DFT results

| compound | case | functional | remark | trap energy ET − EV for the +6/+5 transition, with respect to the a-InGaZnO4 valence band [eV] | trap energy ET − EV for the +4/+3 transition, with respect to the a-InGaZnO4 valence band [eV] |
|---|---|---|---|---|---|
| nitrogen on the oxygen site near the interface of a-SiO2 on a-InGaZnO4 | 3.0 angstroms inside the InGaZnO4 (amorphous) from interface 1 | DFT-HSE06 | one site in one model; one charge is only metastable; the glass itself may hold the carrier; includes a wider rearrangement of the stack; an unsure charge correction; its depth differs with its charge; this method missed its lab check | -0.82 | 2.63 |